DFT results

1. Al3PAs2 [I-4m2], (001) biaxial strain, ε = -1%: M05-2X calculated direct band gap 4.788 eV